{"formula": "a-GaZnO (Ga:Zn = 2:1)", "case": "O atom (bonded to 2 Ga and 2 Zn; 2.66 Å from the defect) at an O vacancy (charge +2; the missing O was bonded to 2 Ga and 2 Zn; nearest metals Ga at 2.1 Å, Ga at 2.3 Å, Zn at 2.4 Å, Zn at 2.7 Å and Ga at 3.6 Å)", "xc": "LAK on r2SCAN geometries", "remark": "such values missed their lab check; a learned potential made the glass", "quadrupole coupling C_Q of ¹⁷O [MHz]": -3.78}
{"formula": "a-InGaO (In:Ga = 1:2)", "case": "O atom (bonded to 1 In and 2 Ga; 3.31 Å from the defect) at interstitial H (charge -1; as H on metal; nearest metals Ga at 1.8 Å, In at 2.0 Å, In at 2.7 Å, Ga at 3.2 Å and In at 3.4 Å)", "xc": "LAK on r2SCAN geometries", "remark": "such values missed their lab check; a learned potential made the glass; usually not the lowest form at this charge", "quadrupole coupling C_Q of ¹⁷O [MHz]": 4.91}
{"formula": "a-InGaZnO (In:Ga:Zn = 2:3:1)", "case": "O atom (bonded to 3 In; to 4 In without the defect; 1.86 Å from the defect) at an O vacancy (charge +2; the missing O was bonded to 4 In; nearest metals In at 2.0 Å, In at 2.3 Å, In at 2.3 Å, In at 2.4 Å and Ga at 3.8 Å)", "xc": "HSE06 on r2SCAN geometries", "remark": "such values missed their lab check; a learned potential made the glass; includes a lasting rearrangement of the glass", "quadrupole coupling C_Q of ¹⁷O [MHz]": 6.59}
{"formula": "a-InGaO (In:Ga = 1:5)", "case": "O atom (bonded to 1 In and 2 Ga; 3.46 Å from the defect) at an O vacancy (charge 0; the missing O was bonded to 3 Ga; nearest metals Ga at 1.4 Å, Ga at 1.7 Å, Ga at 2.1 Å, Ga at 3.1 Å and Ga at 3.6 Å)", "xc": "LAK on r2SCAN geometries", "remark": "such values missed their lab check; a learned potential made the glass", "quadrupole coupling C_Q of ¹⁷O [MHz]": 4.74}